With rev-vdW-DF2//r²SCAN+rVV10, we obtain for the reaction O-H* + WCl6 → O-WCl5* + HCl (first ligand exchange) on hydroxylated α-Al₂O₃(0001) slab carrying 15.3 bridging OH groups per square nanometre (1.37 nm² supercell) (remark: not checked against measurements; other bonds change too) a reaction energy (from the separated reactants to the separated products) of -0.74 eV, a reaction energy (from the separated reactants to the adsorbed products, before desorption) of -1.23 eV and a desorption energy of the gaseous product of 0.50 eV. Calculations on the gas-phase dissociation Nb(O)HEt2 → Nb(O)Et2 + H with ωB97M-V//ωB97X-D3(BJ) (remark: not checked against measurements) yield a bond dissociation energy at 0 K of 3.02 eV.